Calculated properties

crystal	space group	case	method	remark	result
monoclinic H2V2O5	C2/m	-	GAM	-	DOS near EF (about ±0.2 eV) 0.333 states/eV per atom; spin polarization P close to the Fermi level 100 %; maximum local spin moment 1.123 Bohr magnetons
trigonal AuCu2InSn4	P-3m1	(10-10)-oriented surface, film 11.3 angstroms in thickness	DFT-LDA	-	DOS near EF (about ±0.2 eV) 0.355 states/eV per atom
orthorhombic LaZn2GaGe	Imm2	(100)-oriented surface, film 8.5 angstroms in thickness	r2SCAN+SOC	doubtful	DOS near EF (about ±0.2 eV) 0.442 states/eV per atom
rhombohedral SrCu	R-3m	(11-20)-oriented surface, film 8.5 angstroms in thickness	r²SCAN	doubtful	DOS near EF (about ±0.2 eV) 0.481 states/eV per atom